DFT results

Compound & Space group & System & Functional & Remark & ⁶⁷Zn isotropic hyperfine interaction A_iso [MHz] & ⁶⁷Zn dipolar hyperfine coupling T (A∥ = a_iso + 2T) [MHz] \\
\hline
wurtzite ZnO & P63mc & Li on Zn's site next to a vacancy of Zn, charge -2, spin 1/2, about C1 symmetry, nucleus: Zn with 4 O at 1.93 to 1.98 Å, 1.97 Å from the atom with the most spin & r2SCAN on HSE06 geometries & the isotropic part lacks core polarization & -22.7 & 3.10 \\